First-principles data

PET-MAD-S 1.6 (machine-learned potential) run on cubic Laves phase HfW₂ finished: bulk modulus = 171 GPa
r²SCAN run on Sr2CdGeN in P21/m finished: bulk modulus = 48 GPa